HSE06 hybrid DFT predicts that Ba3CmSe7 [Imm2, No. 44] has a calculated bandgap energy of 0.00 eV. HSE06 hybrid DFT gives C14H14Cl2Sn [C2/c] a calculated bandgap energy of 3.74 eV.